Within r²SCAN, a Zn atom (bonded to 5 O; 3.36 Å from the defect) at interstitial H (charge -1; as H on metal; nearest metals Zn at 1.7 Å, In at 1.9 Å, Zn at 2.6 Å, Zn at 3.4 Å and Ga at 3.4 Å) in non-crystalline InGaZnO₄ (remark: not checked against measurements; a learned potential made the glass; usually not the lowest form at this charge; without the cell's charged background, about 0.2 eV higher per unit of positive charge; with the core hole its sign may differ) is found to have a Zn 1s XPS binding energy shift (initial-state approximation) referenced to the mean of all Zn sites in the defect-free film of 0.04 eV and a change in the atom's initial-state Zn 1s binding energy on introducing the defect of 0.02 eV.